Simulation summary

The reaction O-[C3H9Si]* + SiH(NMe2)3 → O-SiH(NMe2)2* + [C3H9Si]NMe2 (SiH(NMe2)3 = tris(dimethylamino)silane) at a full inhibitor layer of (dimethylamino)trimethylsilane (bound by SiMe3(NMe2) + H* → SiC3H9* + C2H7N; 2.8 per nm²), less one molecule per cell, on amorphous SiO₂ film surface with an areal OH density of 4.1/nm² (1.45 nm² cell, gas at 10 Pa) was studied in transition-state theory on rev-vdW-DF2//r2SCAN+rVV10 (remark: not checked against measurements; one patch of a glass that a learned potential made; the slab has a lower form; with estimated vibrations), where its log10 of the rate constant from the adsorbed state in s⁻¹ at 250 °C equals -12.7.
The reaction Hf(MeCp)2Me2 → Hf(MeCp)2Me* + Me* (Hf(MeCp)2Me2 = dimethylbis(methylcyclopentadienyl)hafnium) on amorphous HfO₂ film surface with an areal OH density of 6.7/nm² (1.19 nm² cell, gas at 10 Pa) was studied in transition-state theory on optB88-vdW//r2SCAN+rVV10 (remark: r2SCAN+rVV10 missed its lab check on sticking probabilities; a lower path may exist; crowded by its periodic images; one patch of a glass that a learned potential made; other bonds change too; with estimated vibrations), where its log10 of the rate constant from the adsorbed state in s⁻¹ at 250 °C equals -3.4.
The reaction RuO4 → RuO4* (in which the surface's Si-N bond parts) at a full inhibitor layer of butyltrihydroxysilane (bound by Si(nBu)(OH)3 + NH2* → SiC4H11O3* + NH3; 3.4 per nm²), less one molecule per cell, on amorphous Si₃N₄ with 4.3 NH₂ and 4.3 NH per 100 Å² of surface (1.16 nm² cell, gas at 10 Pa) was studied in transition-state theory on rev-vdW-DF2//r2SCAN+rVV10 (remark: not checked against measurements; a structure isn't fully relaxed; from a constrained structure, not a true saddle; its edge-sharing tetrahedra may be unusually reactive; one patch of a glass that a learned potential made; other bonds change too; the reference layer relaxed to a lower form; the slab has a lower form; with estimated vibrations), where its log10 of the rate constant from the adsorbed state in s⁻¹ at 250 °C equals -31.4.
The reaction O-[C3H9Si]* + Hf(NMe2)4 → O-Hf(NMe2)3* + [C3H9Si]NMe2 (Hf(NMe2)4 = tetrakis(dimethylamido)hafnium) at a full inhibitor layer of (dimethylamino)trimethylsilane (bound by SiMe3(NMe2) + H* → SiC3H9* + C2H7N; 2.7 per nm²) on amorphous Al₂O₃ film surface with an areal OH density of 7.2/nm² (1.11 nm² cell, gas at 10 Pa) was studied in transition-state theory on optB88-vdW//r2SCAN+rVV10 (remark: not checked against measurements; from a constrained structure, not a true saddle; one patch of a glass that a learned potential made; the slab has a lower form; the true top may be higher; with estimated vibrations), where its log10 of the rate constant from the adsorbed state in s⁻¹ at 250 °C equals -12.5.
The reaction AlMe2(OiPr) → AlC4H10O* + CH3* (AlMe2(OiPr) = isopropoxodimethylaluminium) on clean W(110) (1.13 nm² cell, gas at 10 Pa) was studied in transition-state theory on rev-vdW-DF2//r2SCAN+rVV10 (remark: this method missed its lab check on sticking probabilities; an unconfirmed saddle; with estimated vibrations), where its log10 of the rate constant from the adsorbed state in s⁻¹ at 250 °C equals 12.9, its log10 of the backward rate constant (s⁻¹) at 250 °C equals 8.7 and its log10 of the forward rate per site in s⁻¹ at 250 °C, ignoring the reverse reaction equals 4.3.
Within transition-state theory on optB88-vdW//r2SCAN+rVV10, the reaction [C5H14NSi]* + HfCl4 → Cl* + [C5H14NSi]HfCl3* at a full inhibitor layer of (dimethylamino)trimethylsilane (bound by SiMe3(NMe2) → SiC5H14N* + ½ H2; 1.9 per nm²) on clean Ru(0001) (1.57 nm² cell, gas at 10 Pa) (remark: not checked against measurements; with estimated vibrations) is found to have a log10 of the rate constant from the adsorbed state in s⁻¹ at 250 °C of 1.4.